Simulation summary

Measurements on GaAs (F-43m) find a band gap of 1.42 eV (298 K, direct). Within B3LYP, GaAs is found to have a calculated Eg^dir of 1.492 eV.
Measurements on CuGeSe2 (phase not stated) find a formation enthalpy of -129 kJ/mol (298 K, EMF). Within r2SCAN+rVV10, CuGeSe2 (P4mm) (remark: doubtful: it includes the strain energy of another functional's geometry) is found to have a formation energy from the elements of 0.05 eV/atom.
ordered CdSe0.25Te0.75 (R3m) was studied in SevenNet-l3i5 (machine-learned potential), where its volume equals 34.8 A^3/atom.
K2BiSbTe4 (C2/m) was studied in GGA-PBEsol (remark: doubtful), where its average high-frequency dielectric constant equals 12.56 and its isotropically averaged refractive index n(λ → ∞) equals 3.544.